low-density amorphous InGaZnO$_4$ (4.75 g/cm³) containing one interstitial O$_2$ molecule, site next to a void, relaxing at q = 0 to triplet O$_2$ with no O–metal bonds, Fermi level at the CBM, referenced to gas-phase O$_2$ / DD-PBE0 (remark: a learned potential made the glass; not checked against measurements, and a related check on crystals missed; without dispersion; one site in one model) / formation energy (charge 0) -0.02 eV / formation energy (charge -1) -1.56 eV / formation energy (charge -2) -2.22 eV
OH-terminated amorphous SiO$_2$ (4.1 OH nm⁻²), reaction O-H* + Si(OH)(OtBu)3 → O-Si(OH)(OtBu)2* + tBuOH (Si(OH)(OtBu)3 = tris(tert-butoxy)(hydroxy)silane), lateral cell area: 1.45 nm² / rev-vdW-DF2//r2SCAN+rVV10 (remark: not checked against measurements; one patch of a glass that a learned potential made; the slab has a lower form) / reaction energy (from the separated reactants to the adsorbed products) -1.41 eV / reaction energy (from the separated reactants to the separated products) -1.02 eV / desorption energy of the gaseous product 0.39 eV
monoclinic HfO2 (space group P21/c), Au on Hf's site, net spin 0 μB at charge -3 and 1 μB at charge -4 / DD-r2SCAN + one-dimensional multiphonon theory with HSE06 coupling (remark: it has rearranged away from the named sites; one charge is never the lowest (negative U); the repulsion is overstated; such values missed their lab check badly, and real capture can be far faster) / direct multiphonon capture cross-section at 300 K (electron capture at charge -3) 1.4e-22 cm²
N$_2$H$_4$* → NH$_2$NH* + H* on Mo(110) precovered with 1.7 (CH$_3$)$_3$CN/nm², simulation cell of 1.75 nm² in the surface plane / optB88-vdW//rev-vdW-DF2 (remark: the same calculation in rev-vdW-DF2 missed its lab check on clean surfaces' barriers) / activation barrier from the adsorbed reactant 0.57 eV / reverse activation barrier from the separately adsorbed products 1.91 eV
bare Si(100), with buckled dimers (p(2×2)), Cl atom (bonded to B; one of 3 alike) of intact adsorbed BCl3, coverage 0.85 per nm² / HSE06 ΔSCF on r2SCAN+rVV10 geometries (remark: not checked against measurements; at best metastable, as a reacted form is lower) / core-level Cl 2p3/2 binding-energy shift (relative to Cl bonded to B in gaseous BCl3) -3.71 eV
complex of Cr_W and a nearby H adatom in unsupported monolayer 2H-WS$_2$ / HSE06 / most stable charge with Fermi level in mid gap 0.00 e / highest stable charge 1 e / lowest stable charge -1 e
GaN (gallium nitride), interstitial boron atom, defects of charge +3 at 1×10²⁰ cm⁻³, 300 K, single-mode relaxation time approximation, no scattering by free electrons or holes / PBEsol (partly with r2SCAN force constants) + T-matrix and Boltzmann transport (remark: the same calculation in r2SCAN missed its lab check on dopants that give free carriers; the defect's scattering is probably a little low; from a small supercell, whose images affect the defect strongly; rough, as an atom is too loosely held to be harmonic; the force constants are rough) / phonon frequency (below which 50% of the heat is carried) 3.9 THz / phonon mean free path (below which 50% of the heat is carried) 48 nm
single W adatom on clean AlN(10$\bar{1}$0), prior to any reaction with the substrate / HSE06+D3(BJ)//r2SCAN+rVV10 (remark: the same calculation in r2SCAN+rVV10 missed its lab check) / binding energy against the free atom (positive if bound) 3.39 eV
aqueous conversion of [In(C2H3N3)2(H2O)4]³⁺ (octahedral, singlet, ligand bound by 2 ring N, protonated at ring N ×2) to [In(C2H3N3)2(H2O)5]³⁺ (pentagonal bipyramidal, singlet, ligand bound by 2 ring N, protonated at ring N ×2), balanced by liquid water; ligand, in any protonation state: 1,2,4-triazole / LC-ωPBE-D3(BJ)/SMD//B3LYP-D4 with no outer waters (remark: not checked against measurements) / standard Gibbs energy change at 25 °C 5.9 kJ/mol
alpha-SnO (space group P4/nmm), Au on Sn's site / r2SCAN+rVV10 with HSE06 band edges (remark: an unsure finite-size correction; spin-orbit coupling matters here, and is left out; less sure for a partly filled d or f shell; a charge may not be stable; this method missed its lab check) / transition level above valence band (-1/-2) 0.19 eV / transition level below conduction band (-1/-2) 0.08 eV
Ge, interstitial fluorine atom, 1×10²⁰ cm⁻³ of defects in the -1 charge state, neglecting phonon-carrier scattering / PBEsol (partly with r2SCAN force constants) + T-matrix and Boltzmann transport (remark: the same calculation in r2SCAN missed its lab check on dopants that give free carriers; the host's gap nearly or wholly closes in this functional) / lattice thermal conductivity at 300 K (with only the defect's force-constant change, as if it had no mass) 41.5 W/(m K)
amorphous In-Ga-Zn oxide (In:Ga:Zn = 1:1:2), O atom (bonded to 1 Ga and 2 Zn at 1.89 to 1.95 Å), defect-free, quenched sample 4 / HSE06 on r2SCAN geometries (remark: such values missed their lab check; a learned potential made the glass) / quadrupole coupling C_Q of ¹⁷O 5.06 MHz